First-principles data

Compound  Case  Method  Remark  Result
pristine AlN(10-10) after adsorption of 4.3 HCl/nm²  0.93 nm² cell  r2SCAN+rVV10  from a provisional projection  ⟨ICOHP⟩ of intact Al–N back bonds, before modification, surface Al sites taking up 1 added Cl -6.41 eV; final-state average ICOHP of the unbroken back bonds to N of surface Al atoms having 1 added Cl neighbors -5.40 eV
O/TiN(100) with 22.4 O atoms nm⁻² adsorbed on the originally clean surface  0.71 nm² cell  r2SCAN+rVV10  a rebuilt layer, which a real surface needn't reach; from a provisional projection; the slab may be too thin  ⟨ICOHP⟩ of intact Ti–N back bonds, before modification, surface Ti sites taking up 1 added O -3.11 eV; final-state average ICOHP of the unbroken back bonds to N of surface Ti atoms having 1 added O neighbors -3.14 eV
initially bare cubic TaN(100), after adsorbing 10.4 Cl per nm²  0.77 nm² cell  r2SCAN+rVV10  a rebuilt layer, which a real surface needn't reach; from a provisional projection; r2SCAN+rVV10's magnetism here may be an artefact; the slab may be too thin; the starting surface has a lower form  ⟨ICOHP⟩ of intact Ta–N back bonds, before modification, surface Ta sites taking up 1 added Cl -4.08 eV; final-state average ICOHP of the unbroken back bonds to N of surface Ta atoms having 1 added Cl neighbors -3.88 eV
structurally rearranged NH2- and NH-functionalized amorphous Si3N4 with fluorine in place of 0.9 NH2 groups per square nanometer  1.16 nm² cell  r2SCAN+rVV10  from a provisional projection; one patch of a glass that a learned potential made  ⟨ICOHP⟩ of intact Si–N back bonds, before modification, surface Si sites taking up 1 added F -7.95 eV; final-state average ICOHP of the unbroken back bonds to N of surface Si atoms having 1 added F neighbors -8.22 eV